DFT results

lone Co adatom on stepped Ni(111) at the B step (triangular microfacet) by r2SCAN+rVV10 (remark: this method missed its lab check on metal adatoms; the adatom is metastable, as it's lower once it enters or rearranges the surface) -> adatom binding energy at the foot of the step, relative to the free atom (negative if bound) -4.376 eV
Pd monomer at a close-packed step on Rh(100) by r2SCAN+rVV10 (remark: this method missed its lab check on metal adatoms; the program warned about an electronic state; the slab's magnetism may be an artefact) -> adatom binding energy at the foot of the step, relative to the free atom (negative if bound) -4.615 eV
lone Mg adatom on stepped Hf(0001) at the B step (triangular microfacet) by DFT (PBEsol) (remark: the same calculation in r2SCAN+rVV10 missed its lab check on metal adatoms) -> adatom binding energy at the foot of the step, relative to the free atom (negative if bound) -2.321 eV
single adatom of Au at a step of type A (square microfacet) on Ru(0001) by RPBE (remark: the same calculation in r2SCAN+rVV10 missed its lab check on metal adatoms) -> adatom binding energy at the foot of the step, relative to the free atom (negative if bound) -3.258 eV
Ta monomer at a close-packed step on Al(100) by RPBE (remark: the same calculation in r2SCAN+rVV10 missed its lab check on metal adatoms; the adatom is metastable, as it's lower once it enters or rearranges the surface) -> adatom binding energy at the foot of the step, relative to the free atom (negative if bound) -5.178 eV
Ti monomer at a close-packed step on Ta(110) by r2SCAN+rVV10 (remark: this method missed its lab check on metal adatoms; functionals disagree on its spin; the slab's magnetism may be an artefact) -> adatom binding energy at the foot of the step, relative to the free atom (negative if bound) -5.341 eV
lone Cu adatom on stepped Zn(0001) at the B step (triangular microfacet) by DFT (PBEsol) (remark: the same calculation in r2SCAN+rVV10 missed its lab check on metal adatoms) -> adatom binding energy at the foot of the step, relative to the free atom (negative if bound) -3.532 eV
a single Zr adatom at a B step (with a triangular microfacet) of Pt(111) by RPBE (remark: the same calculation in r2SCAN+rVV10 missed its lab check on metal adatoms; the adatom is metastable, as it's lower once it enters or rearranges the surface; the program warned about an electronic state) -> adatom binding energy at the foot of the step, relative to the free atom (negative if bound) -8.276 eV
Bi monomer at a close-packed step on W(110) by DFT (PBEsol) (remark: the same calculation in r2SCAN+rVV10 missed its lab check on metal adatoms) -> adatom binding energy at the foot of the step, relative to the free atom (negative if bound) -5.124 eV
a single Mo adatom at an A step (with a square microfacet) of Au(111) by RPBE (remark: the same calculation in r2SCAN+rVV10 missed its lab check on metal adatoms; the adatom is metastable, as it's lower once it enters or rearranges the surface) -> adatom binding energy at the foot of the step, relative to the free atom (negative if bound) -2.887 eV
lone Ag adatom on stepped Ir(111) at the B step (triangular microfacet) by r2SCAN+rVV10 (remark: this method missed its lab check on metal adatoms; the program warned about an electronic state) -> adatom binding energy at the foot of the step, relative to the free atom (negative if bound) -3.520 eV
single adatom of Bi at a step of type A (square microfacet) on Re(0001) by RPBE (remark: the same calculation in r2SCAN+rVV10 missed its lab check on metal adatoms) -> adatom binding energy at the foot of the step, relative to the free atom (negative if bound) -4.217 eV